DFT results

adsorbed C atom on I-precovered Mo(110), I precoverage 6.2 × 10¹⁴ cm⁻² (lateral cell area: 1.12 nm²) was studied in optB88-vdW//rev-vdW-DF2 (remark: the same calculation in rev-vdW-DF2 missed its lab check on clean surfaces), where its formation energy relative to CH4(g) and H2(g) equals 1.19 eV and its E_ads − E_ads(clean surface), positive if weaker equals 0.26 eV. Within HISS, nitrogen vacancy near the HfO2/GaN(0001) interface (1.5 Å into the GaN from interface 1, the Ga face, (0001), of GaN against HfO2, at a site bonded to 4 Ga, Fermi level at the VBM of GaN, against N2 molecules) (remark: one site in one model; not checked against measurements) is found to have an E_form(q = 0) of 4.41 eV and an E_form(q = -1) of 7.57 eV. Within optB88-vdW//rev-vdW-DF2, adsorbed CCCC(CF2)O on θ-CuAl2(101) with mixed Al/Cu termination (remark: the same calculation in rev-vdW-DF2 missed its lab check; the surface itself rearranges) is found to have a reaction energy of formation from gaseous CH4, H2O, HF and H2 of 9.05 eV. Within r²SCAN+rVV10//rev-vdW-DF2, Hf(CpH)(NH2)Cl adsorbed on Hf/N-terminated HfN(100) (remark: the same calculation in rev-vdW-DF2 missed its lab check) is found to have a formation energy referenced to solid Hf and gas-phase CH4, HCl, NH3 and H2 of 0.42 eV. Within HISS, F on O's site in amorphous In-Zn oxide (In:Zn = 2:1) (at an O site originally bonded to Zn at 1.90 Å, In at 2.05 Å, In at 2.08 Å, Fermi level at the conduction band minimum, against ½F2 and ½O2) (remark: a learned potential made the glass; not checked against measurements; one site in one model; includes a lasting rearrangement of the glass) is found to have an E_form, charge state +1 of -1.15 eV. Within r2SCAN meta-GGA, interstitial O near the monoclinic ZrO2(001)/amorphous SiO2 interface (4.1 Å into the amorphous SiO2 from interface 1, bonded to 2 Si at charge 0, bonded to 2 Si at charge -2, Fermi level at the VBM of monoclinic ZrO2, against O2 molecules) (remark: one site in one model; the defect moves or rebonds away from this site; not checked against measurements) is found to have an E_form(q = 0) of 1.22 eV and an E_form(q = -1) of 3.88 eV. Within HSE06 hybrid DFT, a vacant Ge site near the interface between a SiO2 layer and the underlying Si0.75Ge0.25(001) held at the in-plane lattice constant of Si (interface 1, 2.1 Å into the Si0.75Ge0.25, site coordinated by 1 Ge and 3 Si, Fermi level at the valence-band maximum of Si0.75Ge0.25, relative to Ge) (remark: one site in one model; the defect moves or rebonds away from this site; includes a wider rearrangement of the stack; its rebonding leaves an atom further out short of a bond; not checked against measurements) is found to have an E_form(q = +1) of 2.14 eV and an E_form(q = -1) of 2.40 eV. the SiH3SiH2 adsorbate on a tetragonal MoSi2(112) slab with Si termination and a pre-existing F adlayer of 14.5 atoms nm⁻² (lateral cell area: 1.24 nm²) was studied in optB88-vdW//rev-vdW-DF2 (remark: the same calculation in rev-vdW-DF2 missed its lab check on clean surfaces; the surface itself rearranges; the layer rearranges into a higher form than its reference, and a lower one may exist; an adsorbed state may be short-lived; the layer has a lower arrangement that the search missed; may include a further rebuilding of the surface), where its formation energy relative to SiH4(g) and H2(g) equals 0.03 eV and its E_ads − E_ads(clean surface), positive if weaker equals 0.97 eV. a single H₂O (molecular or dissociated into 2 OH) in a-GaZnO (Ga:Zn = 1:1) (at a site beside a void where it rests at charge 0 as two hydroxyls, with O bonded to Ga at 1.92 Å, Zn at 2.12 Å, and O bonded to Zn at 2.07 Å, Zn at 2.13 Å, Zn at 2.20 Å, Fermi level at the conduction band minimum, against water vapour) was studied in HSE06 hybrid DFT (remark: a learned potential made the glass; not checked against measurements, and a related check on crystals missed; without dispersion; one site in one model; includes a lasting rearrangement of the glass), where its E_form, charge state 0 equals -1.22 eV. Within HISS, interstitial F in amorphous In-Ga-Zn-O with an In:Ga:Zn atomic ratio of 5:1:6 (site hosting it as a fluoride ion at q = -1, F bound to Ga, In and Zn at 2.02, 2.33 and 2.45 Å respectively, Fermi energy at the conduction band edge, ½F2 reference) (remark: a learned potential made the glass; not checked against measurements; one site in one model; includes a lasting rearrangement of the glass) is found to have an E_form, charge state -1 of -3.72 eV. Pt adatom on Si-terminated PtSi(011) (axes b < a < c) at an Si precoverage of 15.8 nm⁻² (lateral cell area: 1.58 nm²) was studied in optB88-vdW//rev-vdW-DF2 (remark: the same calculation in rev-vdW-DF2 missed its lab check on clean surfaces; the surface itself rearranges; the search may have missed a lower arrangement of the layer), where its ΔE_f (reference: Pt(s)) equals -0.91 eV and its E_ads − E_ads(clean surface), positive if weaker equals -1.40 eV. an O vacancy in amorphous InGaZnO4 (cooled at 270 K/ps) (mean over 3 sites with 1 In + 2 Ga around the O site, Fermi level at the conduction band minimum, against ½O2) was studied in HSE06 hybrid DFT (remark: a learned potential made the glass; not checked against measurements), where its E_form, charge state +2 equals 2.92 eV. Within DD-PBE0, interstitial H in amorphous In-Ti oxide (In:Ti = 5:1) (mean over sites, Fermi level at the conduction band minimum, against ½H2) (remark: a learned potential made the glass; not checked against measurements; single trapped electrons weren't searched, and may be lower in hybrids; some of its traps are shallow in r2SCAN, and may ionise in a larger cell) is found to have an E_form, charge state -1 of 0.13 eV. Within HISS, interstitial O in amorphous In-Ga-Zn oxide (In:Ga:Zn = 3:2:1) (at a site where it rests at charge 0 as a peroxide ion, with O bonded to Ga at 1.89 Å, Ga at 2.06 Å, and O bonded to Ga at 2.08 Å, In at 2.15 Å, In at 2.34 Å, Fermi level at the conduction band minimum, against ½O2) (remark: a learned potential made the glass; not checked against measurements, and a related check on crystals missed; one site in one model) is found to have an E_form, charge state -2 of -1.82 eV. the CHOH adsorbate on Rh(211) with an existing adlayer of 1.7 C5H4Me per nm² (lateral cell area: 1.78 nm²) was studied in r²SCAN+rVV10//rev-vdW-DF2 (remark: the same calculation in rev-vdW-DF2 missed its lab check on clean surfaces; the layer has a lower arrangement that the search missed; the slab's lower magnetic state isn't used), where its formation energy relative to CH4(g), H2O(g) and H2(g) equals 0.71 eV. Within r²SCAN+rVV10//rev-vdW-DF2, Ni(CH2CHCH)Cp adsorbed on Al-terminated NiAl(100) (remark: the same calculation in rev-vdW-DF2 missed its lab check) is found to have an energy of formation from Ni(s), CH4(g) and H2(g) of 7.18 eV. Within optB88-vdW//rev-vdW-DF2, Al(CH3)2ClI on aluminum-terminated D0₂₃-structured ZrAl3(110) (remark: the same calculation in rev-vdW-DF2 missed its lab check) is found to have a formation energy referenced to solid Al and gas-phase CH4, HCl, HI and H2 of -3.08 eV. Within RPBE//rev-vdW-DF2, H_ad on Cp/Ir(111) with a Cp surface density of 1.2 nm⁻² (lateral cell area: 1.61 nm²) (remark: the same calculation in rev-vdW-DF2 missed its lab check on clean surfaces) is found to have a formation energy relative to H2(g) of -0.35 eV. Within r2SCAN meta-GGA, substitutional C on the Si site near the Al2O3/4H-SiC(0001) interface (1.0 Å into the 4H-SiC from interface 1, the Si face, (0001), of 4H-SiC against Al2O3, at a site bonded to 3 C + 1 O, Fermi level at the VBM of 4H-SiC, against graphite and Si) (remark: one site in one model; includes a wider rearrangement of the stack; not converged with the cell's size; an unsure charge correction; not checked against measurements) is found to have an E_form(q = -2) of 8.48 eV. interstitial C near the interface of amorphous Al2O3 on amorphous InGaZn4O7 (1.8 Å into the amorphous InGaZn4O7 from interface 1, bonded to 3 O at charge +4, bonded to 1 O + 2 Zn at charge 0, Fermi level at the VBM of amorphous InGaZn4O7, against graphite) was studied in r2SCAN meta-GGA (remark: one site in one model; not checked against measurements), where its E_form(q = +1) equals 2.73 eV. Within optB88-vdW//rev-vdW-DF2, Zr(cyclo[CCHCHCHCH])Cl3 adsorbed on Si-terminated ZrSi2(021) (axes c < a < b) (remark: the same calculation in rev-vdW-DF2 missed its lab check) is found to have a ΔE_form (ref. Zr(s), CH4(g), HCl(g), H2(g)) of -1.15 eV. Ru/Si-terminated CsCl-type RuSi(110) precovered with 14.4 Si per nm², with N(CH3)2 adsorbed (lateral cell area: 0.97 nm²) was studied in optB88-vdW//rev-vdW-DF2 (remark: the same calculation in rev-vdW-DF2 missed its lab check on clean surfaces; the surface itself rearranges), where its formation energy relative to CH4(g), NH3(g) and H2(g) equals 0.98 eV and its E_ads − E_ads(clean surface), positive if weaker equals -0.40 eV. Within rev-vdW-DF2, CH2C adsorbed on the mixed aluminum/rhodium-terminated (110) face of RhAl already covered with 4.9 AlCl species per square nanometer (lateral cell area: 1.01 nm²) (remark: this method missed its lab check on clean surfaces) is found to have a formation energy relative to CH4(g) and H2(g) of 2.84 eV and an E_ads − E_ads(clean surface), positive if weaker of 0.20 eV. CNH2/RuAl(110) with mixed Al/Ru termination was studied in r²SCAN+rVV10//rev-vdW-DF2 (remark: the same calculation in rev-vdW-DF2 missed its lab check; the slab's lower magnetic state isn't used), where its formation energy relative to CH4(g), NH3(g) and H2(g) equals 0.63 eV. CH2CHCH on Al/Ir-terminated IrAl(110) with 3.9 preadsorbed Al atoms/nm² (lateral cell area: 1.02 nm²) was studied in RPBE//rev-vdW-DF2 (remark: the same calculation in rev-vdW-DF2 missed its lab check on clean surfaces), where its formation energy relative to CH4(g) and H2(g) equals 2.56 eV and its E_ads − E_ads(clean surface), positive if weaker equals -1.25 eV. Within optB88-vdW//rev-vdW-DF2, Ru(chd) adsorbed on Ru(10-15) precovered with 11.8 O per nm² (1.35 nm² cell, chd: 1,3-cyclohexadiene) (remark: the same calculation in rev-vdW-DF2 missed its lab check on clean surfaces; the layer rearranges into a higher form than its reference, and a lower one may exist; the search may have missed a lower arrangement of the layer) is found to have an energy of formation from Ru(s), CH4(g) and H2(g) of 5.24 eV. interstitial F in amorphous In-Ga oxide (In:Ga = 1:5) (at a site where it rests at charge -1 as a fluoride ion, with F bonded to Ga at 2.08 Å, Ga at 2.09 Å, Fermi level at the conduction band minimum, against ½F2) was studied in HISS (remark: a learned potential made the glass; not checked against measurements; one site in one model; includes a lasting rearrangement of the glass), where its E_form, charge state -1 equals -4.00 eV. Within r²SCAN+rVV10//rev-vdW-DF2, CH3N(CH2)CH2 adsorbed on the Al-terminated Ni2Al3(10-11) surface (remark: the same calculation in rev-vdW-DF2 missed its lab check) is found to have a formation energy relative to CH4(g), NH3(g) and H2(g) of 1.64 eV. CH2C(CH2)N adsorbate on Al/Cu-terminated η2-CuAl(001) slab (axes b < c < a) was studied in r²SCAN+rVV10//rev-vdW-DF2 (remark: the same calculation in rev-vdW-DF2 missed its lab check), where its formation energy relative to CH4(g), NH3(g) and H2(g) equals 2.57 eV. Within rev-vdW-DF2, CH2CHCH2/RhSi(011) (MnP-type, b < a < c setting, Si-terminated) with 15.2 Si/nm² preadsorbed (lateral cell area: 1.58 nm²) (remark: this method missed its lab check on clean surfaces) is found to have a formation energy relative to CH4(g) and H2(g) of 1.94 eV and an E_ads − E_ads(clean surface), positive if weaker of -0.22 eV. Within r2SCAN meta-GGA, interstitial carbon near the interfaces of SiO2 with the two polar faces of 4H-SiC (model 3) (5.0 Å into the amorphous SiO2 from interface 2, the C face, (000-1), of 4H-SiC against SiO2, bonded to 1 O + 1 Si at charge +2, bonded to 1 O + 2 Si at charge -2, Fermi level at the VBM of 4H-SiC, against graphite) (remark: one site in one model; includes a wider rearrangement of the stack; not checked against measurements) is found to have an E_form(q = +1) of 4.55 eV, an E_form(q = 0) of 4.22 eV and an E_form(q = -1) of 7.25 eV. Within HISS, an O vacancy near the interface of amorphous Al2O3 on monolayer MoS2 (Al2O3 (amorphous), 6.3 Å in from interface 2, site with aluminum coordination 3, μ_e at the valence band top of MoS2 (monolayer), energy referred to O2 molecules) (remark: one site in one model; includes a wider rearrangement of the stack; not converged with the cell's size; not checked against measurements) is found to have an E_form(q = 0) of 5.66 eV.